Computed values

We ran PET-OMAD-S (machine-learned potential) on Na1 Rb5 Se3 (space group P-62m) (remark: without LO-TO splitting) and found that its highest Γ-point phonon frequency is 229 cm⁻¹. When Al2 La1 O6 Y1 (space group P4/mmm) is calculated with MACE-MPA-0 (machine-learned potential), the lowest Γ-point phonon frequency excluding acoustic modes (imaginary reported as negative) is -62.87 cm⁻¹.